| compound | symmetry | method | remark | E_mix (ref. MnAg₃S₄ and MnAu₃S₄, both I4̄2m) [meV/atom] |
|---|---|---|---|---|
| MnAg₂AuS₄ | I4̄2m, tetragonal | DFT-HSE06 | doubtful: the cell and its end members may not have kept one structure | -10.04 |